When VSnO4 (100) in No. 109 is calculated with r2SCAN, the surface formation energy is 0.65 J m⁻².
When half-Heusler BiNiY (110) (NM calculation) is calculated with PBEsol, the surface formation energy is 1.28 J m⁻².
When the (331) surface of Dy4NiTl in F-43m (no spin) is calculated with r2SCAN, the surface formation energy is 1.15 J m⁻².
When Sn4AuCs3 (110) in No. 59 is calculated with r2SCAN (remark: may be polar), the surface formation energy is 0.23 J m⁻².